Calculated properties

WV₁₅ (space group Cmmm) was studied in BEEF-vdW, where its D(E) averaged from about 0.4 eV below to about 0.4 eV above E_F equals 1.656 states/eV per atom.
Within DFT-PBEsol, Sn₂BeMgAs₄ (space group I4̄) is found to have a theoretical lowest direct bandgap of 0.475 eV.
Within mTASK, a (001)-oriented slab of VInO₄ (around 7 Å in thickness) is found to have a conduction band minimum below the vacuum level of 3.99 eV.
Within PET-OMAD-S (machine-learned potential), Pb₄SSeTe₂ (space group Cm) is found to have a heat of formation of -0.44 eV per atom.
Within DFT-HSE06, a neutral gold vacancy (V_Au) in CuAuCaGe₂ (space group I4̄m2) (supercell of 25 atoms) is found to have a D(E) averaged from about 0.4 eV below to about 0.4 eV above E_F of 0.311 states/eV per atom.
Within DFT-r2SCAN, a germanium-on-gallium substitution (Ge_Ga) (9-fold site) in Ga₅Mn (space group I4/mcm) (1 out of 20) is found to have a D(E) averaged from about 0.4 eV below to about 0.4 eV above E_F of 0.426 states/eV per atom, a spin polarisation in the vicinity of the Fermi level of -48.13 % and a maximum local spin moment of 2.801 μ_B.
A (100)-oriented surface of SnIn₂Au₄Sb (space group I4/mmm) (slab thickness = 14.0 Å) was studied in DFT-HSE06 (remark: doubtful: it includes the strain energy of another functional's geometry), where its surface energy γ equals 0.43 J m-2.
Within DFT-r2SCAN, a (112̄0)-oriented surface of PdCo₄ (space group R3̄m) (slab thickness = 8.9 Å) is found to have a mean nearest-neighbour (NN) spacing of 2.392 Å, a slab thickness between the outermost nuclei of 8.269 Å and a separation of the closest pair of atoms of 2.298 Å.
A tungsten-on-aluminum substitution (W_Al) in 2H delafossite AlAgO₂ (1 out of 8) was studied in DFT-r2SCAN, where its lattice parameter a equals 2.914 Å, its lattice parameter c equals 12.44 Å, its average bond length at the dopant site (6 nearest neighbors) equals 2.038 Å and its ΔV/V (per-atom volumes) equals 3.869 %.
A neutral hydrogen interstitial (Hᵢ) in MnBi₂ZnO₆ (space group R3) (supercell of 30 atoms) was studied in r2SCAN+rVV10, where its net spin magnetic moment per cell equals 10 μ_B and its maximum local spin moment equals 3.349 μ_B.
Sc substituting for Y (site 2 of 2) in Y6As5S (space group C2/m) (1 in 18) was studied in DFT-PBEsol, where its D(E) averaged from about 0.4 eV below to about 0.4 eV above E_F equals 0.183 states/eV per atom.
Within r2SCAN+SOC, Ti2NbRu3 (space group P4/mmm) is found to have a D(E) averaged from about 0.2 eV below to about 0.2 eV above E_F of 0.523 states/eV per atom.
A lead-on-antimony substitution (Pb_Sb) in enargite-type Cu₃SbS₄ (1 out of 4) was studied in r2SCAN+SOC, where its D(E) averaged from about 0.4 eV below to about 0.4 eV above E_F equals 0.311 states/eV per atom.
Within HSE06+D3, a nanosheet of CuC₄N₂H₄Cl₂ (space group C2/m) (1 ML) is found to have a maximum local spin moment of 0.662 μ_B.
A (112̄0)-oriented surface of Pd₇Pt₂ (space group P3̄1m) (slab thickness = 7.1 Å) was studied in DFT-PBEsol, where its D(E) averaged from about 0.2 eV below to about 0.2 eV above E_F equals 2.072 states/eV per atom.
Within r2SCAN+rVV10, Ba2GaAl (space group R3m) is found to have a D(E) averaged from about 0.4 eV below to about 0.4 eV above E_F of 0.762 states/eV per atom.
Within r2SCANh, Ba substituting for K (6-fold site) in K2NaBP2 (space group C2/m) (1 in 12) is found to have a theoretical max. energy gap near E_F of 1.917 eV, a theoretical E_LUMO − E_HOMO of 0.524 eV, a net spin magnetic moment per cell of 1 μ_B and a maximum local spin moment of 0.107 μ_B.
The (001) surface of RuAl2 (space group I4/mmm) (8.4 Å film) was studied in DFT-r2SCAN, where its mean nearest-neighbour (NN) spacing equals 2.573 Å, its slab thickness between the outermost nuclei equals 6.827 Å and its separation of the closest pair of atoms equals 2.568 Å.
A (010)-oriented surface of InRbP (space group C2/m) (slab thickness = 10.4 Å) was studied in MACE-MPA-0 (machine-learned potential), where its surface energy γ equals 0.36 J m-2.
Within MS-PBEl, a (100) film of MgBiS2Br (about 13 Å thick (on the ordered crystal's own axes), with La for the outermost Bi) is found to have a theoretical lowest direct bandgap of 1.956 eV.
Within DFT-r2SCAN, a neutral cerium vacancy (V_Ce) in Cr₂CeCSi₂ (space group P4/mmm) (pure-element reservoirs, 24-atom supercell) is found to have a formation enthalpy of 4.74 eV.
Within SevenNet-0 (machine-learned potential), a neutral C vacancy (site 2 of 2) in Zr4AlC3 (space group P63/mmc) (48-atom cell, from the pure elements) is found to have a formation enthalpy of 2.01 eV.
Within OFR2, a (001)-oriented surface of V₂MgO₆ (space group C2/c) (slab thickness = 8.1 Å) is found to have a valence band maximum below the vacuum level of 8.04 eV.
A (101̄1)-oriented surface of AgPt₂Mg₆ (space group P3̄m1) (slab thickness = 7.2 Å) was studied in DFT-HSE06, where its theoretical electronic band gap equals 0.00 eV.
Within r2SCAN+D3(BJ), a tellurium-on-sulfur substitution (Te_S) (site 7 of 7) in ReW₃S₇Se (space group P3m1) (1 out of 21) is found to have a D(E) averaged from about 0.4 eV below to about 0.4 eV above E_F of 0.213 states/eV per atom.
Within DFT-r2SCAN, a neutral iridium-on-cobalt antisite (Ir_Co) in Ga₂CoIr (space group Fm3̄m) (supercell of 32 atoms) (remark: doubtful) is found to have a net spin magnetic moment per cell of 6.715 μ_B.
Within PET-OMat-S (machine-learned potential), Au₈Nb₃Ta (space group Immm) is found to have an aggregate shear-wave velocity V_S of 2.016 km/s and a Debye temperature Θ_D from the average sound velocity of 259.7 K.
Within DFT (LDA), Sn₂NiLa₆ (space group Fm3̄m) is found to have a D(E) averaged from about 0.2 eV below to about 0.2 eV above E_F of 0.927 states/eV per atom.
Within DFT-HSE06, the (11-20) surface of LiNbO2 (space group R3m) (5.8 Å film) is found to have a conduction band minimum below the vacuum level of 2.46 eV.
Within SG4, Sc₃Te₄ (space group Cmmm) is found to have a D(E) averaged from about 0.4 eV below to about 0.4 eV above E_F of 0.403 states/eV per atom.
Hf₆GeAs₂ (space group P6̄2m) was studied in DFT-r2SCAN, where its lattice parameter a equals 7.225 Å, its lattice parameter c equals 3.815 Å, its mass per unit volume equals 12.46 g cm⁻³, its mean nearest-neighbour (NN) spacing equals 2.753 Å and its separation of the closest pair of atoms equals 2.645 Å.
A bromine-on-tellurium substitution (Br_Te) (4-fold site) in K₂Te₅ (space group C2/m) (1 out of 20) was studied in DFT-PBEsol (remark: doubtful), where its energy of substitution equals -0.02 eV.